DFT results

| formula | symmetry | theory | density [g/cm³] | average nearest-neighbour interatomic distance [Å] | average bond length from S to its 6 closest atoms [Å] | average bond length from Se to its 6 closest atoms [Å] |
|---|---|---|---|---|---|---|
| Lu2SeS | P4/mmm | DFT-PBE | 9.120 | 2.758 | 2.758 | 2.758 |